DFT results

ZrSiO4 in I41/amd, interstitial Pd by HSE06 (remark: a further charge may be stable; a lower state may be missing; a charge may not be stable; the carriers may be the host's own; this method missed its lab check) => q_min (lowest stable charge state) -3 e